* Ta$_3$V$_7$Ge$_6$ (tantalum vanadium germanide) in P$\bar{6}$2m, No. 189, neutral missing vanadium atom (8-fold site), periodic cell with 32 atoms: DFT-PBEsol DOS within ~0.4 eV of E$_F$ 0.770 states/eV per atom